Calculated properties

| compound | symmetry | case | functional | remark | relaxation energy (charge +2, from the geometry of charge +1) [eV] | Huang Rhys factor (charge +2, from the geometry of charge +1) | effective phonon energy (charge +2, along the +2/+1 configuration coordinate) [meV] | relaxation energy (charge +1, from the geometry of charge +2) [eV] | Huang Rhys factor (charge +1, from the geometry of charge +2) | effective phonon energy (charge +1, along the +2/+1 configuration coordinate) [meV] |
|---|---|---|---|---|---|---|---|---|---|---|
| HfZrO₄ (hafnium zirconate) | Pc | N_O, 2Hf+1Zr-coordinated O site (mean 2.11 Å), net spin polarization 1 μB in the +2 charge state and 0 μB in the +1 charge state, +1 state taken in its metastable configuration | DFT-HSE06 | such values missed their lab check | 1.26 | 30 | 36 | 1.22 | 33 | 32 |